hexagonal lanthanum(III) oxide, La-site Zn (Zn_La), net charge 0, electron spin 1/2, roughly Cs local symmetry by PBEsol on HSE06 geometries (remark: a lower, rearranged state exists) => net spin magnetization summed over all La sites -0.01 electrons, net spin magnetization summed over all O sites 1.01 electrons, net spin magnetization summed over all Zn sites 0.00 electrons